DFT results

Crystal  System  Theory  Remark  log₁₀(k/s⁻¹), 2 M–H → M–H + hydroxyl via the lowest barrier, charge state 0, 100 °C  log₁₀(k/s⁻¹), 2 M–H → M–H + hydroxyl via the lowest barrier, charge state 0, 250 °C  log₁₀(k/s⁻¹), 2 M–H → M–H + hydroxyl via the lowest barrier, charge state 0, 400 °C
oxygen vacancy occupied by two hydrogen atoms in low-density amorphous InGaZnO4 (4.75 g/cm³)  mean over sites  HSE06 (relaxed in HSE06) + transition-state theory with r²SCAN prefactors  a learned potential made the glass; not checked against measurements; a larger cell would probably lower r2SCAN's barrier at some sites  -4.9  0.3  3.2